Calculated properties

formula  space group  case  theory  remark  result
rhombohedral InAlSe$_{2}$  #160  neutral selenium-on-aluminum antisite defect, 28-atom supercell  HSE  -  calculated gap between the highest occupied and lowest unoccupied levels 0.000 eV
monoclinic CaAlSiN$_{3}$  #4  neutral oxygen at an interstitial site, relative to the pure elements, supercell of 36 atoms  GGA-PBEsol  -  energy of formation -0.4 eV
monoclinic Fe$_{2}$Co$_{2}$Al$_{7}$  #12  -  MS1  -  total magnetic moment per atom 0.3 μ_B/atom
MgZnMo2O8  P2  V substituting for Mo (site 1 of 2), 1 in 4  r²SCAN  -  cell spin magnetic moment 1 Bohr magnetons; largest single-site spin moment (m$_{max}$) 0.241 Bohr magnetons
ThPo2Br2  C2/m  (001) surface, 20.2 Å film  BEEF-vdW  doubtful: it includes the strain energy of another functional's geometry  γ$_{surf}$ 0.1 J m-2
Y2C  -  (001) film, about 8 Å thick  GGA-PBEsol  -  average DOS within approximately ±0.2 eV of the Fermi level 0.778 states/eV per atom
monoclinic Sc$_{7}$TaPt$_{2}$Pd$_{4}$Zn$_{2}$  #8  dopants on nearby sites  r2SCAN+D3(BJ)  doubtful: the cells may differ in a second way, such as a distortion that only some of them made, so their differences needn't come from the stated change  pair association energy (negative favors association) -0.244 eV
monoclinic In$_{7}$GaSe$_{5}$S$_{3}$  #6  -  HISS  -  calculated electronic band gap 1.7 eV
rhombohedral YScCSe  #160  (11$\bar{2}$0)-oriented surface, film thickness 3.6 Å  HISS  -  calculated minimum vertical band gap 2.153 eV
tetragonal In$_{4}$PAsSb$_{2}$  #115  -  HSE  -  calculated largest gap near E$_{F}$ 0.257 eV; calculated gap between the highest occupied and lowest unoccupied levels 0.257 eV
tetragonal NdZnAsO  #129  (101)-oriented surface, film thickness 3.6 Å  GGA-PBEsol  -  electron affinity 3.7 eV
UOs2  P63/mmc  (10-10) surface, 4.7 Å film  r²SCAN  -  electron work function 3.7 eV